When VIr2NbO8 [Imm2, No. 44] is calculated with DFT-LDA, the volume is 10.5 Å³/atom.
We ran GGA-PBEsol on cubic Laves phase CaIr2 and found that its lowest optical phonon at the zone centre (negative if imaginary) is 64.60 cm⁻¹.
When IrWO5 [Amm2] (+0.8% biaxial strain in the (001) plane) is calculated with MACE-MPA-0 (machine-learned potential), the energy relative to the unstrained cell is 2.418 meV/atom and the mean in-plane stress, positive in tension is 3.462 GPa.
We ran r²SCAN on SiIn [F-43m] and found that its calculated band gap is 0.00 eV.
When ψ-Au3In2 is calculated with PBE+D3(BJ), the density of states within about 0.2 eV of the Fermi level is 0.266 states/eV per atom.
When ReMo3S8 [P-6m2, No. 187] is calculated with PET-OMAD-S (machine-learned potential) (remark: doubtful: it includes the strain energy of another functional's geometry), the formation energy is -0.82 eV/atom.
We ran GGA-PBE on Li2MnNbO4 [Imma, No. 74] ((010) in-plane biaxial strain of -0.75%) and found that its net magnetic moment is 0.59 μB/atom.
We ran GGA-PBEsol on a sheet of HfSnS2Se2 (+3% biaxial strain in its plane) (remark: doubtful) and found that its electron affinity is 6.11 eV.
When BeMg3Hg3S7 [R3m] is calculated with PET-OMat-S (machine-learned potential), the elastic constant C44 is 16.83 GPa.
We ran revPBE on MgCd2ZnSe4 [Imm2, No. 44] (remark: doubtful: it includes the strain energy of another functional's geometry) and found that its formation energy is -0.77 eV/atom.
When FeRhNi2 [F-43m] is calculated with GGA-PBEsol, the formation energy is 0.08 eV/atom.
When TaNb3C3 [R3m] (+1.5% biaxial strain in the (0001) plane, other dimensions held) is calculated with GGA-PBE, the density of states within about 0.2 eV of the Fermi level is 0.364 states/eV per atom, the energy relative to the unstrained cell is 10.66 meV/atom and the mean in-plane stress, positive in tension is 8.783 GPa.
We ran PBE+D3(BJ) on moncheite (platinum ditelluride) (ε_biax = +2% in the (10-10) plane, all other strains zero) and found that its mean distance to the nearest neighbour is 2.712 Å, its shortest distance from Te to its first shell of neighbours is 2.712 Å and its longest distance from Te to its first shell of neighbours is 2.728 Å.
When PbHgSeTe [R3m, No. 160] (at p = 1.5 GPa) is calculated with r²SCAN, the change in volume is -6.315 %.
We ran GGA-PBE on Hf2RuNi [I4/mmm, No. 139] and found that its density of states within about 0.4 eV of the Fermi level is 0.781 states/eV per atom.
When zinc silicon nitride [P-6m2, No. 187] is calculated with PET-MAD-S 1.6 (machine-learned potential), the elastic constant C11 is 301.3 GPa, the elastic constant C12 is 312.7 GPa, the elastic constant C13 is 13.34 GPa, the elastic constant C33 is 104.6 GPa and the elastic constant C44 is 4.55 GPa.
When KScSn2O6 [Amm2, No. 38] (at p = 4 GPa) is calculated with r²SCAN, the calculated band gap is 2.40 eV.
We ran PBE+D3(BJ) on NbW3S7Se [Pm] (-2% uniaxial strain along [100]) and found that its longest distance from Se to its first shell of neighbours is 2.535 Å and its mean transverse strain is 0.341 %.
When sodium bismuth tetrafluoride [R-3m, No. 166] is calculated with rev-vdW-DF2 (remark: doubtful), the hole mass (harmonic mean over directions) is 3.601 m_e.
When KBa2V2O7 [I4mm, No. 107] is calculated with PBE+U, the largest spin moment on one atom is 0.680 μB.
We ran PBE+D3(BJ) on In2PAs [R3m, No. 160] ((0001) in-plane biaxial strain of +1.2%) and found that its volume is 27.7 Å³/atom.
When GaNbTe4 [P2/m, No. 10] is calculated with rSCAN, the density of states within about 0.2 eV of the Fermi level is 0.491 states/eV per atom.
We ran r²SCAN on a sheet of Al2BN3 and found that its ionization energy is 5.54 eV.
We ran HSE on a sheet of Hf2Zr2Se4Te3S (ε_xx = +2%, other strain components zero, x ∥ shortest lattice vector) (remark: doubtful: the step to a band edge, which was taken from another method's bands, may not hold here) and found that its electron affinity is 4.96 eV.
We ran GGA-PBEsol on CoNi3CuAl5 [P4mm] and found that its volume is 11.9 Å³/atom.
When a sheet of SnO (+2% biaxial strain in its plane) is calculated with GGA-PBEsol, the calculated smallest direct gap is 2.795 eV.
We ran PBE+D3 on perovskite caesium calcium chloride and found that its formation energy is -2.49 eV/atom.
When Mn2OSe [R-3m, No. 166] is calculated with GGA-PBEsol, the density of states within about 0.2 eV of the Fermi level is 0.445 states/eV per atom, the mean Fermi velocity is 3.749 10⁵ m/s, the spin polarisation near the Fermi level is 7.74 % and the largest spin moment on one atom is 3.505 μB.
When Ge2SbGaTe5 [P3m1, No. 156] (ordered, space group P3m1, 20% unlike pairs) is calculated with DFT-LDA, the density of states within about 0.4 eV of the Fermi level is 0.394 states/eV per atom.
We ran GW (G0W0@PBE) on SiGe [Ama2, No. 40] ([001]–[010] shear strain: +4.5%) and found that its calculated band gap is 0.41 eV. When Si0.5Ge0.5 (alloy, amorphous) is measured, the optical gap is 1.45 eV (film, hydrogenated a-Si,Ge:H, about 50 at.% Ge, glow discharge, Tauc plot).
We ran MACE-MPA-0+D3(BJ) (machine-learned potential) on Al3P2As [P3m1, No. 156] and found that its volume is 20.9 Å³/atom.
When MgZnSe2 [P3m1, No. 156] is calculated with HSE, the calculated smallest direct gap is 2.619 eV.